- orthorhombic La₂Co₃ (space group Cmce), (110) surface plane, 6.4 Å film: DFT (PBEsol) surface energy 1.35 J/m2
- tetragonal Hf₃C₂N (space group I4/mmm), (001) surface plane, 13.7 Å film: DFT (PBEsol) surface energy 2.04 J/m2
- tetragonal HfNi₄As₂ (space group P4₂/mnm), (001) surface plane, 9.4 Å film: revPBE (remark: doubtful: it includes the strain energy of another functional's geometry) surface energy 1.48 J/m2
- orthorhombic NbWTi₂O₈ (space group Immm), (001) surface plane, 6.8 Å film: SevenNet-l3i5 (machine-learned potential) surface energy 0.45 J/m2
- zinc-blende InP (space group F-43m), (110) surface, 10.5 Å film: DFT (PBE) surface energy 0.59 J/m2 [experiment: surface energy 0.86 J/m² ((110) face, fracture surface energy)]
- rock-salt ZrC (space group Fm-3m), (001) surface, 9.4 Å film: PET-OMat-S (machine-learned potential) surface energy 1.58 J/m2 [experiment: ZrC (Fm-3m): mean surface energy 0.9 J/m²]
- monoclinic ScLuO₃ (space group C2/m), (001) surface plane, 11.7 Å film: DFT (PBEsol) surface energy 1.01 J/m2
- orthorhombic PtPdSi₂ (space group Pmc2₁), (010) surface plane, 18.0 Å film: DFT (PBEsol) surface energy 2.25 J/m2
- hexagonal MgYGa (space group P6̄2m), (101̄0) surface plane, 18.5 Å film: DFT (LDA) surface energy 1.52 J/m2
- KAg2AsO4 (space group I-42m), (100) surface, 14.7 Å film: DFT (PBEsol) surface energy 0.28 J/m2
- hcp Pd, (0001) surface plane, 4.6 Å film: optB86b-vdW surface energy 1.65 J/m2 [experiment: Pd (fcc, Fm-3m): mean surface energy 2.1 J/m²]
- Fe2PtNi (space group Pmmm), (110) surface, 4.2 Å film: EAM (force field) surface energy 2.13 J/m2
- monoclinic Sc₃In₂N₅ (space group C2/m), (100) surface plane, 18.4 Å film: DFT (LDA) (remark: doubtful: it includes the strain energy of another functional's geometry) surface energy 2.58 J/m2
- FeAlF5 (space group Immm), (100) surface, 9.0 Å film: RPBE (remark: doubtful: it includes the strain energy of another functional's geometry) surface energy 0.63 J/m2
- monoclinic Pd₂Ni₅ (space group C2/m), (100) surface plane, 4.2 Å film: DFT (LDA) surface energy 2.47 J/m2
- orthorhombic ZrTiO₄ (space group P2₁2₁2), (010) surface plane, 12.8 Å film: DFT (PBE) surface energy 1.04 J/m2
- orthorhombic HfVO₄ (space group Cmmm), (100) surface plane, 13.1 Å film: MACE-MPA-0 (machine-learned potential) surface energy 0.35 J/m2
- orthorhombic Co₉Cu (space group Amm2), (010) surface plane, 12.5 Å film: DFT (PBE) surface energy 2.55 J/m2
- tetragonal NbW₂ (space group I4/mmm), (001) surface plane, 19.4 Å film: PET-OMat-S (machine-learned potential) surface energy 4.17 J/m2
- PbSiGe2 (space group Cm), (010) surface, 4.2 Å film: DFT (PBE) surface energy 0.55 J/m2
- Au (space group Fm-3m), (001) surface, 10.2 Å film: DFT (PBEsol) surface energy 1.20 J/m2 [experiment: Au (Fm-3m): mean surface energy 1.41 J/m² (at melting point, in vacuum, zero creep)]
- cubic BAs (space group F4̄3m), (110) surface plane, 5.1 Å film: PBE+D3(BJ) (remark: doubtful: it includes the strain energy of another functional's geometry) surface energy 1.92 J/m2
- L12 AuCu3 (space group Pm-3m), (111) surface, 6.5 Å film: DFT (PBEsol) (remark: doubtful: the k-mesh, or the interpolation on it, may be too coarse) surface energy 1.47 J/m2
- rhombohedral BiSb (space group R3m), (112̄0) surface plane, 4.5 Å film: DFT (PBE) surface energy 0.23 J/m2
- trigonal SrMg₂Bi₂ (space group P3̄m1), (112̄0) surface plane, 9.6 Å film: TPSS (remark: doubtful: it includes the strain energy of another functional's geometry) surface energy 0.53 J/m2
- cubic GeSb (space group Fm3̄m), (001) surface plane, 11.4 Å film: DFT (PBEsol) surface energy 0.39 J/m2
- hexagonal Na₃Bi (space group P6₃/mmc), (0001) surface plane, 9.6 Å film: DFT (LDA) surface energy 0.30 J/m2
- tetragonal NaAlSi (space group P4/nmm), (100) surface plane, 10.2 Å film: RPBE+D3 (remark: doubtful: it includes the strain energy of another functional's geometry) surface energy 0.81 J/m2
- dhcp Co, (101̄0) surface plane, 6.5 Å film: MEAM (force field) surface energy 1.99 J/m2 [experiment: Co (Fm-3m): mean surface energy 2.282 J/m² (high temperature, near melting point)]
- HfZrO4 (space group Pc), (010) surface, 15.7 Å film: DFT (PBE) (remark: doubtful: it includes the strain energy of another functional's geometry) surface energy 1.19 J/m2
- monoclinic Rh₃Te₄ (space group C2/m), (001) surface plane, 17.8 Å film: DFT (PBEsol) surface energy 1.17 J/m2
- beta-Si₃N₄, (0001) surface plane, 7.3 Å film: DFT (PBE) surface energy 2.69 J/m2 [experiment: Si3N4 (phase not stated): mean surface energy 1.8 J/m² (clean powder surface)]